First-principles data

Calculations on a single W adatom on I-covered Pt(111) (θ_I = 0.25 ML) with r2SCAN+rVV10 (remark: this method missed its lab check on metal adatoms; the program warned about an electronic state; the slab's magnetism may be an artefact; the added element's arrangement is assumed) yield an adsorption energy relative to the free atom (negative = bound) of -7.335 eV. With RPBE, we obtain for a single S adatom on the W(211) surface (remark: not checked against measurements) an adsorption energy relative to the free atom (negative = bound) of -5.616 eV.